When sulfur on the arsenic site (SAs) (site 3 of 7) in Al3As7GaIn3 [Cm] (on 1 of 21 sublattice sites) is calculated with r²SCAN+D3(BJ), the calculated energy gap between occupied and unoccupied states is 0.000 eV.

When gallium on the lead site (GaPb) (site 1 of 5) in O8Pb5Zn3 [P4mm] (on 1 of 10 sublattice sites) is calculated with PBE0, the calculated energy gap between occupied and unoccupied states is 0.000 eV.

We ran r²SCAN+D3(BJ) on a neutral Sb vacancy in BaCa2Sb2 [P-3m1] (30-atom cell) and found that its calculated energy gap between occupied and unoccupied states is 0.000 eV.

We ran r2SCAN on a neutral vacancy on the germanium sublattice (VGe) (site 5 of 6) in ordered Sn0.25Ge0.75 [Pmn2_1] (32-atom simulation cell) and found that its calculated energy gap between occupied and unoccupied states is 0.000 eV.

We ran r2SCAN on a neutral vacancy on the germanium sublattice (VGe) in C7Ge [P-43m] (64-atom simulation cell) and found that its calculated energy gap between occupied and unoccupied states is 0.000 eV.

We ran r²SCAN+D4 on ordered Cd0.5Hg0.5Te [P3m1] and found that its calculated energy gap between occupied and unoccupied states is 0.175 eV.

We ran PBE on bismuth on the selenium site (BiSe) in ordered ZnSe0.5Te0.5 [R3m] (dopant: Bi, 25%) and found that its calculated energy gap between occupied and unoccupied states is 0.000 eV.

When a neutral Si-on-Ge antisite (site 8 of 8) in SiGe [Pm] (32-atom cell) is calculated with GFN1-xTB (tight binding), the calculated energy gap between occupied and unoccupied states is 0.134 eV.

We ran PBE on Se substituting for P in NbP [I41md] (under -2% of biaxial strain in the (001) plane, 1 in 18) and found that its calculated energy gap between occupied and unoccupied states is 0.000 eV.

When tin on the indium site (SnIn) in ordered InSb0.75As0.25 [P-43m] (dopant: Sn, 25%) is calculated with r²SCAN+rVV10, the calculated energy gap between occupied and unoccupied states is 0.000 eV.

We ran HSE06 on indium on the molybdenum site (InMo) (next to 6 S) in Mo3S5Se3Ta [P3m1] (dopant: In, 11.1%) and found that its calculated energy gap between occupied and unoccupied states is 0.000 eV and its max. atomic spin moment m_s is 0.338 Bohr magnetons.

When a neutral vacancy on the tungsten sublattice (VW) (site 3 of 3) in ordered W0.75Mo0.25O3 [P4] (32-atom simulation cell) is calculated with r2SCAN, the calculated energy gap between occupied and unoccupied states is 0.053 eV.

We ran LDA on a 2D sheet of NbSe2 and found that its calculated energy gap between occupied and unoccupied states is 0.000 eV.

When In2GaB3N3P3 [P31m] is calculated with optB88-vdW, the calculated energy gap between occupied and unoccupied states is 0.075 eV.

When gold on the magnesium site (AuMg) in MgPbSeTe [R3m] (dopant: Au, 25%) is calculated with LDA, the calculated energy gap between occupied and unoccupied states is 0.000 eV.

When a sheet of Pt4Se7Te is calculated with PBEsol, the calculated energy gap between occupied and unoccupied states is 0.099 eV.